CaMn2O(PO4)2 [Pnma] | r²SCAN+U | b-axis hole mass mh,b 0.72 mₑ
PtGe2Te2Se2 [No. 12] | r²SCAN+rVV10 | effective mass of holes in the [10−1] direction 0.23 mₑ | b-axis hole mass mh,b 0.46 mₑ | mh* at 14° from [101] 0.90 mₑ
PmOCl [No. 129] | r²SCAN | ab-plane hole mass 1.6 mₑ | mh* (∥ c) 6.5 mₑ
platinum(II) sulfate [No. 84] | r²SCAN | ab-plane hole mass 2.5 mₑ | mh* (∥ c) 7.5 mₑ